DFT results

[r2SCAN] GaTi₂ScN [P4/mmm, #123]: scandium electric field gradient (V_zz) = -6.11 ×10²¹ V/m², asymmetry parameter of the electric field gradient at Sc = 0.02, modulus of the scandium nuclear quadrupole coupling e²Qq/h = 32.5 MHz, position of the highest-frequency peak in the scandium NQR spectrum = 6.96 MHz, titanium electric field gradient (V_zz) = -10.6 ×10²¹ V/m², asymmetry parameter of the electric field gradient at Ti = 0.28
[r2SCAN+rVV10] Pb₄O₂SBr₂ [C2/m, #12]: oxygen electric field gradient (V_zz) = 1.66 ×10²¹ V/m², asymmetry parameter of the electric field gradient at O = 0.69, modulus of the oxygen nuclear quadrupole coupling e²Qq/h = 1.03 MHz, position of the highest-frequency peak in the oxygen NQR spectrum = 0.286 MHz, sulfur electric field gradient (V_zz) = -6.15 ×10²¹ V/m², asymmetry parameter of the electric field gradient at S = 0.14
[r2SCAN] GaCuBaP₂ [C2/m, #12]: barium electric field gradient (V_zz) = 10.8 ×10²¹ V/m², asymmetry parameter of the electric field gradient at Ba = 0.83, modulus of the barium nuclear quadrupole coupling e²Qq/h = 61.9 MHz, position of the highest-frequency peak in the barium NQR spectrum = 34.3 MHz, copper electric field gradient (V_zz) = 2.38 ×10²¹ V/m², asymmetry parameter of the electric field gradient at Cu = 0.04
[r2SCAN] HfY₂O₅ [C2/c, #15]: yttrium electric field gradient (V_zz) = -6.80 ×10²¹ V/m², asymmetry parameter of the electric field gradient at Y = 0.71, hafnium electric field gradient (V_zz) = 19.5 ×10²¹ V/m², asymmetry parameter of the electric field gradient at Hf = 0.58, modulus of the hafnium nuclear quadrupole coupling e²Qq/h = 1586 MHz, position of the highest-frequency peak in the hafnium NQR spectrum = 328 MHz
[r2SCAN] WNb₃Zr₂ [R3̄m, #166]: zirconium electric field gradient (V_zz) = 2.13 ×10²¹ V/m², asymmetry parameter of the electric field gradient at Zr = 0.00, modulus of the zirconium nuclear quadrupole coupling e²Qq/h = 9.06 MHz, position of the highest-frequency peak in the zirconium NQR spectrum = 2.72 MHz, niobium electric field gradient (V_zz) = 4.31 ×10²¹ V/m², asymmetry parameter of the electric field gradient at Nb = 0.77
[r2SCAN] PdCaP₂O₇ [Imma, #74]: calcium electric field gradient (V_zz) = -4.07 ×10²¹ V/m², asymmetry parameter of the electric field gradient at Ca = 0.23, modulus of the calcium nuclear quadrupole coupling e²Qq/h = 4.02 MHz, position of the highest-frequency peak in the calcium NQR spectrum = 0.857 MHz, phosphorus electric field gradient (V_zz) = 4.94 ×10²¹ V/m², asymmetry parameter of the electric field gradient at P = 0.69
[r2SCAN] AlCu₄Si [Cmcm, #63]: aluminum electric field gradient (V_zz) = -2.29 ×10²¹ V/m², asymmetry parameter of the electric field gradient at Al = 0.04, modulus of the aluminum nuclear quadrupole coupling e²Qq/h = 8.12 MHz, position of the highest-frequency peak in the aluminum NQR spectrum = 2.44 MHz, silicon electric field gradient (V_zz) = 2.14 ×10²¹ V/m², asymmetry parameter of the electric field gradient at Si = 0.59
[r2SCAN] Th6AsSe2S3 [C2/m]: arsenic electric field gradient (V_zz) = 0.10 ×10²¹ V/m², asymmetry parameter of the electric field gradient at As = 0.57, modulus of the arsenic nuclear quadrupole coupling e²Qq/h = 0.716 MHz, position of the highest-frequency peak in the arsenic NQR spectrum = 0.377 MHz, selenium electric field gradient (V_zz) = 1.12 ×10²¹ V/m², asymmetry parameter of the electric field gradient at Se = 0.07
[r2SCAN+rVV10] IrK₂Br₄Cl₂ [C2/m, #12]: potassium electric field gradient (V_zz) = -0.26 ×10²¹ V/m², asymmetry parameter of the electric field gradient at K = 0.86, modulus of the potassium nuclear quadrupole coupling e²Qq/h = 0.372 MHz, position of the highest-frequency peak in the potassium NQR spectrum = 0.208 MHz, chlorine electric field gradient (V_zz) = 20.1 ×10²¹ V/m², asymmetry parameter of the electric field gradient at Cl = 0.33
[r2SCAN] Mg₂SiO₄ (magnesium orthosilicate) [Fddd, #70]: oxygen electric field gradient (V_zz) = 3.77 ×10²¹ V/m², asymmetry parameter of the electric field gradient at O = 0.96, modulus of the oxygen nuclear quadrupole coupling e²Qq/h = 2.33 MHz, position of the highest-frequency peak in the oxygen NQR spectrum = 0.621 MHz
[r2SCAN] InNa₂K₃O₄ [P2₁/c, #14]: indium electric field gradient (V_zz) = 3.76 ×10²¹ V/m², asymmetry parameter of the electric field gradient at In = 0.97, modulus of the indium nuclear quadrupole coupling e²Qq/h = 70.1 MHz, position of the highest-frequency peak in the indium NQR spectrum = 10.7 MHz
[r2SCAN] Y₂TlLiS₄ [Cmcm, #63]: yttrium electric field gradient (V_zz) = 1.53 ×10²¹ V/m², asymmetry parameter of the electric field gradient at Y = 0.35
[r2SCAN+rVV10] C₁₆H₂₂Cl₆F₂N₂Sn [P1̄, #2]: nitrogen electric field gradient (V_zz) = 1.78 ×10²¹ V/m², asymmetry parameter of the electric field gradient at N = 0.75, modulus of the nitrogen nuclear quadrupole coupling e²Qq/h = 0.880 MHz, position of the highest-frequency peak in the nitrogen NQR spectrum = 0.825 MHz, tin electric field gradient (V_zz) = 3.42 ×10²¹ V/m², asymmetry parameter of the electric field gradient at Sn = 0.96
[r2SCAN] Ti₅Zr [C2/c, #15]: zirconium electric field gradient (V_zz) = -4.28 ×10²¹ V/m², asymmetry parameter of the electric field gradient at Zr = 0.19, modulus of the zirconium nuclear quadrupole coupling e²Qq/h = 18.2 MHz, position of the highest-frequency peak in the zirconium NQR spectrum = 5.42 MHz
[r2SCAN] AlMn₄Ti₃ [P4/mmm, #123]: aluminum electric field gradient (V_zz) = -1.41 ×10²¹ V/m², asymmetry parameter of the electric field gradient at Al = 0.00, modulus of the aluminum nuclear quadrupole coupling e²Qq/h = 5.00 MHz, position of the highest-frequency peak in the aluminum NQR spectrum = 1.50 MHz
[r2SCAN] AgCoY₄ [C2/c, #15]: cobalt electric field gradient (V_zz) = 1.84 ×10²¹ V/m², asymmetry parameter of the electric field gradient at Co = 0.55, modulus of the cobalt nuclear quadrupole coupling e²Qq/h = 18.7 MHz, position of the highest-frequency peak in the cobalt NQR spectrum = 3.88 MHz, silver electric field gradient (V_zz) = -6.07 ×10²¹ V/m², asymmetry parameter of the electric field gradient at Ag = 0.02
[r2SCAN] La2PdSn [Amm2]: palladium electric field gradient (V_zz) = 11.3 ×10²¹ V/m², asymmetry parameter of the electric field gradient at Pd = 0.14, modulus of the palladium nuclear quadrupole coupling e²Qq/h = 180 MHz, position of the highest-frequency peak in the palladium NQR spectrum = 53.9 MHz, tin electric field gradient (V_zz) = 6.11 ×10²¹ V/m², asymmetry parameter of the electric field gradient at Sn = 0.96
[r2SCAN] SnCuRh₂ [P4/mmm, #123]: tin electric field gradient (V_zz) = 5.34 ×10²¹ V/m², asymmetry parameter of the electric field gradient at Sn = 0.00
[r2SCAN+U] Pd₃Mn₂O₈ [C2/m, #12]: manganese electric field gradient (V_zz) = 3.30 ×10²¹ V/m², asymmetry parameter of the electric field gradient at Mn = 0.76, modulus of the manganese nuclear quadrupole coupling e²Qq/h = 26.4 MHz, position of the highest-frequency peak in the manganese NQR spectrum = 7.25 MHz
[r2SCAN+rVV10] C₄H₁₀CuN₁₂ [P2₁/c, #14]: copper electric field gradient (V_zz) = -8.98 ×10²¹ V/m², asymmetry parameter of the electric field gradient at Cu = 0.35, modulus of the copper nuclear quadrupole coupling e²Qq/h = 47.8 MHz, position of the highest-frequency peak in the copper NQR spectrum = 24.4 MHz
[r2SCAN] La2ZnAl [P4/mmm]: lanthanum electric field gradient (V_zz) = -3.24 ×10²¹ V/m², asymmetry parameter of the electric field gradient at La = 0.00, modulus of the lanthanum nuclear quadrupole coupling e²Qq/h = 16.2 MHz, position of the highest-frequency peak in the lanthanum NQR spectrum = 3.46 MHz, zinc electric field gradient (V_zz) = 0.64 ×10²¹ V/m², asymmetry parameter of the electric field gradient at Zn = 0.00
[r2SCAN] PbUO4 [C2/c]: lead electric field gradient (V_zz) = -27.9 ×10²¹ V/m², asymmetry parameter of the electric field gradient at Pb = 0.29, uranium electric field gradient (V_zz) = 21.8 ×10²¹ V/m², asymmetry parameter of the electric field gradient at U = 0.19
[r2SCAN] Ir₃RuLa₂As₄ [P4̄m2, #115]: lanthanum electric field gradient (V_zz) = -0.51 ×10²¹ V/m², asymmetry parameter of the electric field gradient at La = 0.71, modulus of the lanthanum nuclear quadrupole coupling e²Qq/h = 2.52 MHz, position of the highest-frequency peak in the lanthanum NQR spectrum = 0.512 MHz, ruthenium electric field gradient (V_zz) = -5.63 ×10²¹ V/m², asymmetry parameter of the electric field gradient at Ru = 0.00
[r2SCAN] GaInScCa [P4mm, #99]: gallium electric field gradient (V_zz) = 0.59 ×10²¹ V/m², asymmetry parameter of the electric field gradient at Ga = 0.00, modulus of the gallium nuclear quadrupole coupling e²Qq/h = 2.43 MHz, position of the highest-frequency peak in the gallium NQR spectrum = 1.22 MHz